When the gas-phase DEA reaction TiCl$_2$Br + e⁻ → TiCl$_2$ + Br⁻ is calculated with r²SCAN-D4//ωB97X-D3(BJ) (remark: not checked against measurements), the thermochemical threshold E$_{th}$(0 K) is 0.73 eV.

When the reaction [C2H3O2]* + Ru(dmbd)(CO)3 → [C2H3O2]Ru(dmbd)(CO)2* + CO (Ru(dmbd)(CO)3 = tricarbonyl(2,3-dimethylbutadiene)ruthenium) at a full inhibitor layer of acetic acid (bound by AcOH → C2H3O2* + ½ H2; 6.7 per nm²), less one molecule per cell, on Cu (111), bare (1.48 nm² cell, gas at 10 Pa) is calculated with transition-state theory on r²SCAN+rVV10 (remark: not checked against measurements; an unconfirmed saddle; with estimated vibrations), the Arrhenius E$_a$ of the reaction from the adsorbed state at 250 °C is 2.11 eV, the log10 of the prefactor of the reaction from the adsorbed state in s⁻¹ at 250 °C is 11.1, the log10 of the first-order rate constant for reaction of the adsorbed species, in s⁻¹, at 250 °C is -9.3, the log10 k$_r$ (reverse reaction, k$_r$ in s⁻¹) at 250 °C is 7.0 and the lg of the reactive collision probability at the surface at 250 °C is -22.8.

We ran r2SCAN on V_OH defect (one H inside an O vacancy) in a-In-Ga-Zn-O with In:Ga:Zn = 3:1:1 (charge +1, with H bonded to Ga at 1.59 Å, In at 2.32 Å, and 2.34 Å from the nearest O) (remark: a learned potential made the glass; this method's wavenumbers just missed their lab check) and found that its ω$_{max}$ of H (harmonic) is 1808 cm^-1 and its Bader charge of H is -0.44 e.

We ran B2GP-PLYP-D3(BJ)//ωB97X-D3(BJ) on the gas-phase ion-pair dissociation e⁻ + SbFBr$_2$ → SbFBr⁺ + Br⁻ + e⁻ (remark: not checked against measurements) and found that its thermochemical threshold E$_{th}$(0 K) is 7.93 eV.

We ran PBEsol ΔSCF on r²SCAN geometries on the ($\mathrm{Si_{Al}}$–$\mathrm{C_{N}}$) defect complex in AlN (charge 0, atom: Al with 3 N at 1.90 to 1.91 Å and 1 C at 1.93 Å, 1.9 Å from the defect) (remark: such values missed their lab check, which had only other elements) and found that its Al 2p core-level binding energy shift from the defect-free crystal is -0.56 eV.

We ran HSE06 on an O vacancy in amorphous In-Ga oxide (In:Ga = 2:1) (mean over 6 sites with 3 In + 1 Ga around the O site, Fermi level at the conduction band minimum, against ½O2) (remark: a learned potential made the glass; not checked against measurements) and found that its charged-state formation energy (q = +2) is 2.35 eV.

When the ($\mathrm{v_{N}}$–$\mathrm{B_{Si}}$) defect complex in Si$_2$N$_2$O in Cmc2$_1$ (charge -1, spin 1/2, about C1 symmetry, nucleus: B with 1 O at 1.42 Å and 2 N at 1.50 to 1.54 Å, part of the defect and with the most spin) is calculated with PBEsol on HSE06 geometries (remark: this charge is never the stable one), the ¹¹B Fermi contact term A$_{iso}$ is 74.9 MHz, the dipolar hyperfine coupling T of ¹¹B (A∥ = a$_{iso}$ + 2T) is 15.6 MHz, the ¹¹B quadrupolar coupling constant C$_Q$ is 1.61 MHz and the Voronoi atomic spin population ρ is 0.267 electrons.

We ran B3LYP-D4/C-PCM with no outer waters on the [Ru(CH$_2$N$_4$)(OH)(H$_2$O)$_4$]²⁺ complex in water (octahedral, doublet, ligand bound by 1 ring N, protonated at ring N; ligand, in any protonation state: tetrazolate) and found that its O–H bond length of the H with the most positive partial charge is 0.974 Å, its zero-point energy (ZPE) is 436.6 kJ/mol and its number of atoms coordinated to Ru is 6.

When a lone Cu adatom on the Ga-alloyed W(110) surface, with Ga in 25% of top-layer sites is calculated with transition-state theory on RPBE with r²SCAN+rVV10's prefactor (remark: not checked against measurements; the added element's arrangement is assumed), the k$_{hop}$ per path along the easiest direction (T = 25 °C) is 2400 s⁻¹, the k$_{hop}$ per path along the easiest direction (T = 100 °C) is 140000 s⁻¹, the k$_{hop}$ per path along the easiest direction (T = 250 °C) is 1.4e+07 s⁻¹ and the k$_{hop}$ per path along the easiest direction (T = 400 °C) is 1.9e+08 s⁻¹.

When CF$_4$* dissociation to CF$_3$* + F* at the (211) surface of rhodium is calculated with RPBE//rev-vdW-DF2 (remark: not checked against measurements), the reaction energy E$_{rxn}$, non-interacting separate adsorbates is -0.47 eV.

When gaseous BiEt2 is calculated with PBE0-D3(BJ), the dipole moment of the molecule, μ is 0.40 D, the highest occupied molecular orbital (HOMO) energy is -5.33 eV, the calculated E$_{LUMO}$ − E$_{HOMO}$ is 3.00 eV, the E$_{ZPE}$ is 339.1 kJ/mol, the absolute entropy at 298 K (standard state) is 388 J/(mol K) and the harmonic wavenumber of the most intense infrared absorption is 3028 cm^-1.

When the reaction Si-N + NH3 → Si-NH2 + H-N of one molecule with one Si-N bond in a-SiCN:H with 39 at.% H (modeled as Si$_{36}$N$_{22}$C$_{28}$H$_{54}$) (at one 1.77 Å bond picked for a low transition state, with the attacked Si bonded to 3 N and 1 C, and the leaving N to 3 Si at angles of 118° and 122° to the bond) is calculated with rev-vdW-DF2 on r²SCAN+rVV10 geometries (remark: barely checked against measurements; the glass is a bond-switching model; probably about 0.2 eV too low, to judge by coupled cluster on molecules), the transition-state energy relative to the gas-phase molecule and pristine glass is 0.82 eV and the ΔE‡ relative to the molecule's lowest minimum beside the bond is 1.21 eV.

We ran PBEsol + Landauer transport on cobalt on the Ru sublattice at the Σ3 (112)[1$\bar{1}$0] symmetric tilt grain boundary in RuAl with the CsCl structure (2.29 solute atoms per nm²) (remark: the same calculation in r2SCAN missed its lab check on pure metals' clean boundaries; what a magnetic solute adds depends strongly on the functional; the functionals differ on the solute's moment; may not be converged) and found that its change in specific resistance relative to the clean grain boundary is 0.153 fΩ m², its specific resistance is 0.775 fΩ m², its mean electron reflectance is 51.5 % and its Landauer conductance per unit area is 0.6640 ×10¹⁵ S/m².

We ran harmonic transition-state theory on r²SCAN+rVV10//rev-vdW-DF2 on the reaction Ru(EtCp)(dmpd)* → Ru(dmpd)* + (EtCp)* on Ru(0001) precovered with 5.0 O per nm² (1.59 nm² cell, dmpd: 2,4-dimethylpentadienyl) (remark: the same calculation in rev-vdW-DF2 missed its lab check on clean surfaces' barriers; the saddle is mainly another motion than the bond's breaking; may be too fast, as any rise to the separated fragments isn't counted) and found that its log10(k$_1$/s⁻¹), forward step, T = 200 °C is -6.5, its log10(k$_1$/s⁻¹), forward step, T = 300 °C is -3.1, its log10(k$_1$/s⁻¹), forward step, T = 400 °C is -0.7 and its log10 of the reactive sticking probability at 300 °C, assuming no blocking by the layer is -4.3.

When HF-mediated Ge–O bond breaking with H$_3$O⁺ participation in the oxidized-SiGe model compound Ge(OH)$_3$-OSi(OH)$_3$ in water (3 further explicit waters, etchant at 1 mol/L, its parts already together, associative path) is calculated with LC-ωPBE-D3(BJ)/SMD//B3LYP-D4 (remark: this method missed its lab check; the change with temperature is unreliable), the log10 of the Eyring rate constant per bond (s⁻¹) at 80 °C and 1 M preassociated etchant is 5.6.

When the etch reaction LiF(s) + HCl(g) → LiCl(g) + HF(g) of bulk LiF crystal in Fm-3m is calculated with RPBE//r²SCAN+rVV10 (remark: only r2SCAN+rVV10 has a lab check's verdict), the ΔE$_{overall}$ per atom removed is 2.03 eV.

When the gas-phase reaction Mo(MeCp)(CO)2(NO) + SiH(NH2)3 → MoH(CO)2(NO) + Si(NH2)3(cyclo[C(CH3)CHCHCHCH]) (second reactant: a molecular model of a hydride on nitride; surface modeled: silicon nitride) is calculated with PBE0-D3(BJ)//ωB97X-D3(BJ) (remark: not checked against measurements; the saddle lies below the separated products; another of the model's groups binds in the highest saddle, which may lie too low), the activation enthalpy at 298 K relative to the separated reactants on the singlet surface is 136.7 kJ/mol.

We ran HSE06 on r²SCAN geometries on an O atom (bonded to 1 In and 2 Ga; 3.10 Å from the defect) at an O vacancy (charge +2; the missing O was bonded to 2 In, 1 Ga and 1 Zn; nearest metals In at 2.3 Å, In at 2.3 Å, Zn at 2.5 Å, Ga at 2.9 Å and Ga at 3.2 Å) in non-crystalline InGaZnO$_4$ (remark: such values missed their lab check; a learned potential made the glass) and found that its NQCC C_Q for ¹⁷O is 4.45 MHz.

When an isolated system of one neutral calcium atom and one neutral scandium atom (lowest electronic state found, spin-unrestricted) is calculated with scalar-relativistic r²SCAN, the expectation value of the total spin-squared operator S² at r = 0.5 Å is 0.76, the expectation value of the total spin-squared operator S² at r = 0.6 Å is 0.75, the expectation value of the total spin-squared operator S² at r = 0.7 Å is 0.75, the expectation value of the total spin-squared operator S² at r = 0.8 Å is 3.75, the expectation value of the total spin-squared operator S² at r = 0.9 Å is 3.75 and the expectation value of the total spin-squared operator S² at r = 1 Å is 8.75.

When In cluster with 2 atoms on Al(111) (lowest flat-lying form) is calculated with r²SCAN+rVV10, the r$_{min}$(In-In) within the cluster is 3.07 Å, the d$_{min}$ to surface Al is 2.90 Å, the cluster-projected net spin moment, Hirshfeld scheme is 0.0 Bohr magnetons and the cluster–support adhesion energy, E$_{adh}$ (gas-phase cluster fixed in the adsorbed geometry as reference, positive for binding) is 3.60 eV.

We ran r²SCAN+rVV10 on Al(NMe2)3 adsorbed on amorphous HfO2 with 6.7 OH per nm² (coverage 0.84 per nm², reacted: AlC6H19N3 (with H from the surface, on Hf and O)) (remark: not checked against measurements; one small patch, and a learned potential made the glass; counts from the monomer, though the vapour can be largely dimers; other products may be lower) and found that its reactive adsorption energy from the gas (negative if exothermic) is -2.99 eV.

We ran ωB97X-D3(BJ) on the TS of the silylation TiCl$_4$(g) + SiH$_4$(g) → Ti(SiH$_3$)Cl$_3$(g) + HCl(g) (singlet path) and found that its interatomic distance R(H-Cl) of the incipient bond is 1.42 Å and its MBO of the forming H–Cl bond is 0.60.

We ran a mean-field microkinetic model on RPBE//rev-vdW-DF2 (worse than guessing on published processes) on RhSi growth on the Si-terminated (011) surface of MnP-type RhSi (lattice parameters b < a < c) by thermal ALD with Rh(CH$_2$CHCH$_2$)(CO)$_2$ first and SiH$_4$ second (doses: 10 Pa for 2 s then 100 Pa for 10 s, with 5 s purges) (remark: this model missed its lab check; growth from the precursor alone may be false; the model has no sink for the precursor's carbon, so any that stays limits growth; no growth of RhSi; that may be false, as this functional puts deposition too far uphill; the cycles swing, perhaps falsely, and their mean is taken) and found that its net Rh GPC at 100 °C is 0.075 atoms/nm² and its net Si GPC at 100 °C is 0.077 atoms/nm².

When a freestanding (001)-oriented tetragonal Hf$_{0.5}$Zr$_{0.5}$O$_2$ (P42/nmc) thin film with a thickness of 6 cation layers (indexed on a 3.6 × 3.6 × 5.2 Å cell, Hf and Zr in alternate planes, with 2 HF taken up on each face per 26 Å² cell) is calculated with r²SCAN+rVV10 (remark: not checked against measurements; it may have no barrier to the lower form; only metastable), the mean surface M–(μ_2-F) bond distance is 2.14 Å, the average Bader charge of surface F_2c is -0.78 e, the mean surface M–(μ_2-O) bond distance is 1.98 Å, the average Bader charge of surface O_2c is -1.22 e, the mean metal–ligand bond length of surface OH species attached to 2 metal centres is 2.13 Å and the ⟨q$_{Bader}$⟩ of μ_2-OH at the surface is -0.64 e.

When the ($\mathrm{N_{C}}$–$\mathrm{B_{Si}}$) defect complex in 4H-SiC in P6$_3$mc (4H polytype, charge 0, on the Si site with 4 C at 1.89 to 1.90 Å and the C site with 4 Si at 1.88 to 1.90 Å, atom: B with 3 C at 1.66 Å, part of the defect) is calculated with HSE06 ΔSCF on r²SCAN geometries (remark: such values missed their lab check, which had only other elements), the B 1s core-level binding energy shift relative to substitutional B on the Si site in charge state -1 is 1.23 eV.

When the gas-phase ion-pair formation e⁻ + VO(OMe)3 → V(OMe)3⁺ + O⁻ + e⁻ is calculated with r²SCAN-D4//ωB97X-D3(BJ) (remark: not checked against measurements), the thermochemical threshold E$_{th}$(0 K) is 11.51 eV.

When the removal of one surface atom as Pd(g) on H/Pd(111) with 3.8 H atoms nm⁻² adsorbed on the originally clean surface (0.79 nm² cell) is calculated with RPBE//r²SCAN+rVV10 (remark: not checked against measurements; an upper bound; its electronic state is in doubt; r2SCAN+rVV10's magnetism here may be an artefact), the removal energy of the most easily removed site found, with surface species providing any ligands is 3.92 eV.

When adsorbed CH$_2$CCHCCH$_2$ on Ni–Si-terminated NiSi(010) (lattice constants ordered b < a < c) is calculated with rev-vdW-DF2, the Bader charge on the adsorbate (net) is -2.07 e, the adsorbate-induced work function change, one adsorbate per 1.16 nm² is -0.53 eV and the highest adsorbate normal-mode frequency (harmonic approximation) is 3097 cm^-1.

We ran HSE06 (relaxed in HSE06) on interstitial H in amorphous Ga-Zn oxide (Ga:Zn = 1:1) (162-atom sample no. 7, Fermi level at the conduction band minimum, against ½H2) (remark: a learned potential made the glass; not checked against measurements) and found that its site-minimum formation energy, charge +1 is -0.36 eV, its defect formation energy at the lowest-energy site (q = -1, only the hydride counted for q = -1) is 0.05 eV and its E$_{form}$ at the most stable site (OH beside 2 trapped e⁻, q = -1) is 0.41 eV.

When a 5-atom Au cluster on α-cristobalite SiO2(101) with 4.9 F per nm² (unreacted with the surface) is calculated with r²SCAN+rVV10 (remark: this method missed its lab check; the flat form isn't level), the energy of the heaped or upright form less the flat-lying form is 0.02 eV.

We ran ωB97X-D3(BJ) on gaseous ScOCl⁺ (doublet, cation of: chlorooxoscandium) and found that its Sc-O internuclear distance is 1.842 Å, its Sc-Cl internuclear distance is 2.182 Å and its angle subtended at Sc by Cl and O is 109 °.

We ran ωB97M-V/SMD//B3LYP-D4 on the fourth transition state in the aqueous cleavage of the Si-O bond of Si(OSiH3)(OH)F-OSiH3 (a cluster model of SiO2) by water (helped by H3PO4) (3 further explicit waters, etchant at 1 mol/L, associative path; at this point: Si-O breaks) and found that its Wiberg bond order (WBO) of the silicon–oxygen bond to the leaving group is 0.22, its IAO charge on the central Si atom is 1.95 e and its IAO atomic charge on the departing O atom is -0.87 e.